When a Zn atom (neighbours O at 1.93, 1.94, 1.98 and 2.02 Å; nearest metal In at 2.93 Å; 3.76 Å from the defect) at an O vacancy (charge +2; the missing O was bonded to 2 In and 2 Zn; nearest metals Zn at 1.6 Å, Zn at 1.9 Å, In at 2.5 Å, In at 2.6 Å and Ga at 3.0 Å) in amorphous InGaZnO4 (cooled at 270 K/ps) is calculated with r²SCAN ΔSCF (remark: not checked against measurements; a learned potential made the glass; includes a lasting rearrangement of the glass; without the cell's charged background, about 0.2 eV higher per unit of positive charge), the core-level Zn 2p binding-energy shift (relative to its element's mean in the defect-free film) is -0.32 eV.